First-principles data

MgZn7Se8 [F-43m], interstitial N, an ordered alloy
functional: DFT-r2SCAN
remark: the spin is unsure; a lower state may be missing
no. of unpaired electrons for defect charge +1: 2
no. of unpaired electrons for defect charge 0: 1
no. of unpaired electrons for defect charge -1: 0.0
N local moment for q = +1 (PAW sphere): 0.65 Bohr magnetons
N local moment for q = 0 (PAW sphere): 0.52 Bohr magnetons

Hf1 O4 Zr1 [#7], N-for-O substitution, 2Hf+2Zr-coordinated O site (mean 2.19 Å), net spin polarization 0 μB in the +5 charge state and 1 μB in the +4 charge state, +5 state taken in its metastable configuration
functional: DFT-r2SCAN
remark: it has rearranged away from the named sites; one charge is never the lowest (negative U); an unsure charge correction; one charge would lose its carrier to a band; a lower structure may be missing; the host also self-traps holes; such energies were too low in their lab check
Franck-Condon photoionization energy for hole release from charge +5: 0.79 eV

dissociation of adsorbed TaBr into adsorbed Ta and Br on Al-terminated Al3Ta(110) precovered with 6.5 Al per nm², surface cell area 1.4 nm²
functional: harmonic transition-state theory on rev-vdW-DF2
remark: this method missed its lab check on clean surfaces' barriers; the barrier may be too high, as the path starts above the reactants' lowest state; the surface itself rearranges
lg(k_fwd/s⁻¹) at 200 °C: 0.5
lg(k_fwd/s⁻¹) at 300 °C: 2.6
lg(k_fwd/s⁻¹) at 400 °C: 4.0

amorphous gallium zinc oxide with an atomic Ga:Zn ratio of 2:1, O atom (bonded to 2 Ga and 1 Zn at 1.87 to 1.96 Å), quenched structure 6, no defects
functional: r2SCAN with semicore states
remark: such values missed their lab check; a learned potential made the glass
C_Q (e²qQ/h) of ¹⁷O: 5.28 MHz

ordered monolayer of NbOI2-type TaOClI with alternating Cl and I bridges whose metals pair up across Cl, paraelectric phase, fully relaxed
functional: DFT (LDA)
remark: not checked against measurements; it has no polar well
total energy minus that of the polar form: 0.0 meV per 8-atom cell

gaseous V(SMe)4, name: tetrakis(methanethiolato)vanadium
functional: ωB97X-D3(BJ)
E_ZPE: 4.299 eV

amorphous In2O3, In atom (bonded to 7 O at 2.10 to 2.38 Å), quenched structure 6, no defects
functional: LAK on r2SCAN geometries
remark: such values missed their lab check, which had only other elements; a learned potential made the glass
nuclear quadrupole interaction constant C_Q(¹¹⁵In): 158 MHz

alpha-Al2O3, Mg-for-Al substitution paired with a Hf-for-Al substitution, charge -1, spin 1/2, about C3 symmetry, nucleus: Al with 6 O at 1.85 to 1.98 Å, 5.07 Å from the atom with the most spin, mean of 3 alike
functional: DD-PBE0 on HSE06 geometries
²⁷Al nuclear quadrupole coupling constant (NQCC): 2.47 MHz
N↑ − N↓ in the atom's Voronoi cell: 0.001 electrons

amorphous gallium zinc oxide with an atomic Ga:Zn ratio of 1:2, O atom (bonded to 1 Ga and 3 Zn; 3.02 Å from the defect) at an O vacancy (charge 0; the missing O was bonded to 1 Ga and 2 Zn; nearest metals Zn at 1.3 Å, Ga at 1.6 Å, Zn at 1.7 Å, Zn at 3.4 Å and Ga at 3.5 Å)
functional: LAK on r2SCAN geometries
remark: such values missed their lab check; a learned potential made the glass
C_Q (e²qQ/h) of ¹⁷O: 2.77 MHz

Si(111) fully capped with H on top Si sites, 7.8 nm⁻² of which have been exchanged for F, one impact of a neutral 50 eV Ar atom, along the normal, straight-in line passing 1.72 Å from F (z = +1.6 Å) and 1.72 Å from Si (z = 0), z from the top, slab at 0 K
functional: r2SCAN molecular dynamics
remark: not checked against measurements; the slab is thin for this impact; one trajectory, not a mean
relaxed depth d of the Ar that remains, measured down from the host's highest atom: 1.7 angstrom
distance from the Ar that stays to the nearest Si atom (after relaxing): 3.19 Å
post-relaxation number of broken bonds between the remaining slab atoms: 14
newly formed bond count in the slab among the atoms that remain, after relaxation: 19

aqueous oxidation of the Si-As bond of SiH2(OH)-AsH2 (a cluster model of arsenic-doped silicon) by H2O2 with HF, 3 additional explicit water molecules, 1 M preassociated etchant, stepwise oxidation
functional: r2SCAN-D4/SMD//B3LYP-D4
remark: this method missed its lab check; the change with temperature is unreliable
lg(k/s⁻¹) per bond from Eyring theory at 80 °C and c(preassociated etchant) = 1 mol/L: 4.3

RuSi [Pm-3m], Ir migration by the vacancy mechanism, on Si's site, paired with a vacancy of Si
functional: optB86b-vdW on r2SCAN geometries
remark: the same calculation in r2SCAN missed its lab check; an upper bound
activation energy of diffusion at a fixed vacancy concentration: 1.52 eV

a-In–Ga–Zn–O with cation ratio In:Ga:Zn = 3:1:1, O atom (bonded to 3 In; 2.60 Å from the defect) at an O vacancy (charge +2; the missing O was bonded to 1 In and 2 Ga; nearest metals Ga at 2.1 Å, Ga at 2.2 Å, In at 2.8 Å, In at 3.4 Å and In at 3.5 Å)
functional: DFT-r2SCAN
remark: such values missed their lab check; a learned potential made the glass
C_Q (e²qQ/h) of ¹⁷O: 4.81 MHz
η (EFG): 0.41

amorphous indium gallium oxide with an atomic In:Ga ratio of 2:1, O atom (bonded to 2 In and 2 Ga; 2.92 Å from the defect) at interstitial H (charge +1; as a hydroxyl; nearest metals Ga at 2.4 Å, Ga at 2.4 Å, Ga at 2.4 Å, In at 2.8 Å and In at 2.9 Å)
functional: LAK on r2SCAN geometries
remark: such values missed their lab check; a learned potential made the glass
C_Q (e²qQ/h) of ¹⁷O: 1.70 MHz

entrance-channel complex of the gas-phase WH2Br3 + SiH4 → WH3Br2 + SiH3Br exchange reaction, doublet state
functional: ωB97X-D3(BJ)
relative entropy at 298 K and 1 bar (vs. separated reactants): -155.8 J/(mol K)
length of the additional W-Si bond between the two reactants: 2.99 angstrom
Mayer bond order (MBO) of the additional W–Si bond linking the reactants: 0.26
Hirshfeld charge of the first reactant fragment: -0.08 e
net spin population (α − β) on the first reactant moiety: 0.95

wurtzite AlN, Tc-for-Al substitution, charge +2, spin 1, about C3v symmetry, nucleus: Al with 4 N at 1.86 to 1.97 Å, 3.07 Å from the atom with the most spin, mean of 3 alike
functional: PBEsol on HSE06 geometries
²⁷Al nuclear quadrupole coupling constant (NQCC): 10.3 MHz
N↑ − N↓ in the atom's Voronoi cell: 0.012 electrons

the reaction Ni(tmeda)Cl2* → NiCl2* + tmeda* on Al-terminated Ni2Al3(10-11), tmeda: tetramethylethylenediamine
functional: harmonic transition-state theory on optB88-vdW//rev-vdW-DF2
remark: the same calculation in rev-vdW-DF2 missed its lab check on barriers; it probably has a faster way to split; no saddle, and the path may rise further
lg(k_fwd/s⁻¹) at 200 °C: 9.2
lg(k_fwd/s⁻¹) at 300 °C: 9.9
lg(k_fwd/s⁻¹) at 400 °C: 10.3
log10 of the reverse rate constant in s⁻¹ at 300 °C, per site at unit coverages: 8.5
log10 of the reaction probability per incident gas molecule at 300 °C: 0.0

amorphous InGaZnO4, one N2 molecule, at one cell's lowest site, centred 1.2 Å from the nearest atom of the undisturbed glass, closest contact N to O 2.57 Å, at rest
functional: r2SCAN+rVV10
remark: a learned potential made the glass; bonds of the glass change
highest harmonic frequency of the guest (host atoms fixed): 2380 cm⁻¹
harmonic wavenumber ν̃ of the 2nd highest guest mode in a rigid glass matrix: 280 cm⁻¹
3rd highest guest harmonic frequency in the frozen-host approximation: 260 cm⁻¹
harmonic vibrational frequency of the guest's 4th highest mode with the glass atoms frozen: 250 cm⁻¹
harmonic vibrational frequency of the guest's 5th highest mode with the glass atoms frozen: 240 cm⁻¹
harmonic vibrational frequency of the guest's 6th highest mode with the glass atoms frozen: 150 cm⁻¹

polar orthorhombic (Pca21) HfO2 with La on 3.12% of the cation sites and P on 3.12% of the cation sites, stress-free, one quasi-random Hf30LaPO64 cell, single domain, axis 1 the long one and 3 along the polarization as counted from fluorite
functional: r2SCAN+rVV10
remark: not checked against measurements
stiffness tensor element c44: 91 GPa
stiffness tensor element c55: 83 GPa
stiffness tensor element c66: 121 GPa

entrance-channel complex of the gas-phase GaF3 + Si2Cl6 → Ga(SiCl3)F2 + SiCl3F silylation, multiplicity: singlet
functional: PBE0-D3(BJ)//ωB97X-D3(BJ)
remark: not checked against measurements
enthalpy at 298 K with respect to the infinitely separated reactants: -45.3 kJ mol⁻¹

amorphous In-Zn oxide (In:Zn = 1:1), O atom (bonded to 2 In and 2 Zn; 3.81 Å from the defect) at an O vacancy holding one H (charge +1; as H on metal; the missing O was bonded to 3 In; nearest metals In at 1.9 Å, In at 2.3 Å, In at 2.6 Å, Zn at 3.3 Å and Zn at 3.3 Å)
functional: DFT-r2SCAN
remark: such values missed their lab check; a learned potential made the glass; includes a lasting rearrangement of the glass
C_Q (e²qQ/h) of ¹⁷O: -1.26 MHz
η (EFG): 0.66

Zr3Al [Pm-3m], antisite disorder, long-range order parameter 0.00, where 1 is ordered and 0 random, atoms at rest, averaged over directions
functional: LDA + Kubo-Greenwood on PBEsol geometries
remark: not checked against measurements; a cell changed shape, which a film might not allow
residual electrical resistivity: 111 micro-ohm cm

Ir(C2H4)2(acac) adsorbed on Ir(111) precovered with 5.6 CO per nm², 1.61 nm² cell, acac: acetylacetonate
functional: rev-vdW-DF2
remark: this method missed its lab check on clean surfaces
E_ads (negative if bound): -1.61 eV

individual Pt atom on the (100) surface of Au
functional: DFT-PBEsol
remark: the same calculation in r2SCAN+rVV10 missed its lab check on barriers
hopping barrier along the easiest diffusion direction: 1.299 eV
adatom–substrate atom exchange barrier: 0.250 eV

Mo segregant at the Σ3 (112)[1-10] STGB in bcc W, A = 0.74 nm² per solute
functional: DFT-PBEsol
remark: only its sign in r2SCAN was checked against measurements
Rice-Wang change in cleavage work per impurity atom (negative when embrittling), impurity at its minimum-energy site on either cleaved surface: -0.26 eV

aqueous ligand substitution [Ga(H2O)6]³⁺ + C4H13N3 → [Ga(C4H13N3)(H2O)3]³⁺ + 3 H2O, ligand, in any protonation state: diethylenetriamine
functional: ωB97M-V/SMD//B3LYP-D4 with 12 explicit outer waters
remark: this method missed its lab check; the method's mean absolute error on like measurements is 2.5 log units
binding constant expressed as log10 K at 25 °C: 16.0
standard reaction Gibbs energy at 25 °C: -91.4 kJ mol⁻¹

oxygen vacancy near the interface between nitrided SiO2 and the polar faces of 4H-SiC, interface 1: nitrided SiO2/4H-SiC(0001), Si face, depth into amorphous SiO2: 2.0 Å, site coordination: 2 Si
functional: HISS
remark: one site in one model; the carrier is trapped on other atoms nearby; its rebonding leaves an atom further out short of a bond; the same calculation in HSE06 missed its lab check
defect level (+2/+1) above EV of 4H-SiC: 1.60 eV
defect level (+1/0) above EV of 4H-SiC: 2.65 eV

adsorbed Si2H6 on Si-terminated TaSi2(10-12) carrying 9.2 pre-adsorbed Cl per nm², surface cell area 1.53 nm²
functional: r2SCAN+rVV10//rev-vdW-DF2
remark: the same calculation in rev-vdW-DF2 missed its lab check on clean surfaces; the surface itself rearranges; the layer rearranges into a lower form than its reference; it may split as it lands; an adsorbate has partly split; may include a further rebuilding of the surface; the layer is metastable; it binds differently on the clean surface
change in adsorption energy relative to the clean surface (positive = weaker binding): 1.31 eV

amorphous indium gallium oxide with an atomic In:Ga ratio of 1:1, O atom (bonded to 2 In and 1 Ga at 1.80 to 2.18 Å), quenched structure 6, no defects
functional: r2SCAN with semicore states
remark: such values missed their lab check; a learned potential made the glass
C_Q (e²qQ/h) of ¹⁷O: 5.40 MHz

aqueous oxidation of the Si-Sb bond of SiH2(OH)-SbH2 (a cluster model of antimony-doped silicon) by H2O2 with HF, one-step oxidation by 1 molar preassociated etchant with 3 added explicit waters
functional: ωB97M-V/SMD//B3LYP-D4
remark: this method missed its lab check
ΔG(separated reactants → reactant complex) at 25 °C: 19.6 kJ mol⁻¹
transition-state Gibbs free energy relative to separated reactants, Si-O and Sb-O formation, Si-Sb and O-O cleavage and 3 H transfers at 25 °C: 91.4 kJ mol⁻¹
relative free energy of the product complex (PC) at 25 °C, with the sum of the isolated reactants set to zero: -434.4 kJ mol⁻¹

(-111) surface of monoclinic HfO2, hydroxylated with 2.3 terminal and 2.3 bridging OH groups per nm², after addition of 0.8 HCl per nm², recoil ejection of HfCl from the surface, HfCl launched as a whole with 14.87 eV along the outward normal, its Hf having 6 bonds to surface O and lying 2.41 Å below the outermost atom, 1.31 nm² surface cell, T = 0 K, single trajectory
functional: r2SCAN molecular dynamics
remark: may be off, as the trajectory didn't conserve energy well
increase in potential energy at t = 14.8 fs: 1.51 eV
increase in potential energy at t = 29.8 fs: 3.39 eV
increase in potential energy at t = 47.8 fs: 5.34 eV
increase in potential energy at t = 68.8 fs: 7.43 eV
increase in potential energy at t = 94.3 fs: 9.19 eV
increase in potential energy at t = 130.3 fs: 10.68 eV

a single Pd adatom on Nb(110)
functional: RPBE
remark: the same calculation in r2SCAN+rVV10 missed its lab check on barriers
hopping barrier along the easiest diffusion direction: 0.412 eV